Computed values

ωB97M-V//r2SCAN+rVV10 gives the reaction N-H* + HfCp(NMe2)3 → N-Hf(C5H5)(NMe2)2* + HNMe2 (HfCp(NMe2)3 = (cyclopentadienyl)tris(dimethylamido)hafnium) at a full inhibitor layer of methanesulfonic acid (bound by MeSO3H + NH2* → CH3SO3* + NH3; 3.4 per nm²), less one molecule per cell, on amorphous Si3N4 film surface with NH2 and NH site densities of 4.3 and 4.3 nm⁻², respectively (1.16 nm² periodic slab model) (remark: not checked against measurements; a spectator ligand has slipped on or left its metal; its edge-sharing tetrahedra may be unusually reactive; one patch of a glass that a learned potential made; the slab has a lower form) a reaction energy (from the separated reactants to the adsorbed products) of 0.77 eV.
a collision-limit estimate on PBE0-D3(BJ) predicts that the gas-phase reaction SiH3F → SiH3 + F (remark: not checked against measurements) has a log10 of an upper bound on the high-pressure rate constant in s⁻¹ (200 °C) of -49.1, a log10 of an upper bound on the high-pressure rate constant in s⁻¹ (300 °C) of -37.5 and a log10 of an upper bound on the high-pressure rate constant in s⁻¹ (400 °C) of -29.3.
r2SCAN-D4//ωB97X-D3(BJ) predicts that the reaction SeO2(OH)2(g) + e⁻ → SeO2(OH)⁻(g) + OH(g) (remark: not checked against measurements) has a thermochemical threshold energy at 0 K of -1.07 eV.
RPBE//rev-vdW-DF2 predicts that the fragmentation of surface-bound Mo(OH)Cl into surface-bound MoCl and OH on the (001) face of beta-Mo2N terminated by molybdenum and nitrogen has an activation barrier from the adsorbed reactant of 0.89 eV.
LAK on r2SCAN geometries gives an O atom (of a hydroxyl; neighbours Zn at 2.02 Å (which has 4 O), In at 2.15 Å (6 O), In at 2.46 Å (6 O); H at 0.969 Å; 0.97 Å from the defect) at interstitial H (charge +1; as a hydroxyl; nearest metals Zn at 2.4 Å, In at 2.6 Å, In at 2.7 Å, In at 2.8 Å and In at 2.8 Å) in amorphous InGaZnO4 generated with a cooling rate of 3 K/ps (remark: such values missed their lab check; a learned potential made the glass) a quadrupole coupling C_Q of ¹⁷O of -6.45 MHz and a field-gradient asymmetry η of 0.38.
rev-vdW-DF2 predicts that a single Cu adatom on clean GaAs(110) (remark: the same calculation in r2SCAN+rVV10 missed its lab check on barriers; the adatom is metastable, as it's lower once it enters or rearranges the surface) has a hopping diffusion barrier in the easiest direction of 0.084 eV and a hopping diffusion barrier in the second easiest direction of 0.823 eV.
PBE0-D3(BJ)//ωB97X-D3(BJ) gives the gas-phase dissociative ionization e⁻ + Ru(EtCp)Et → RuEt + EtCp⁺ + 2 e⁻ (remark: not checked against measurements; a species has a lower, rearranged form; a ground state's spin is unsure) a thermochemical threshold energy at 0 K of 11.90 eV.
r2SCAN meta-GGA gives a Ga atom (bonded to 4 O; 3.74 Å from the defect) at an O vacancy (charge 0; the missing O was bonded to 2 Ga and 1 Zn; nearest metals Zn at 1.6 Å, Ga at 1.6 Å, Ga at 2.7 Å, Zn at 3.7 Å and Ga at 3.7 Å) in amorphous ternary oxide containing gallium and zinc in a mole ratio of 1 to 1 (remark: not checked against measurements; a learned potential made the glass; with the core hole its sign may differ) an initial-state Ga 1s binding-energy shift (relative to its element's mean in the defect-free film) of 0.33 eV and an initial-state Ga 1s binding-energy shift (relative to the same atom without the defect) of 0.06 eV.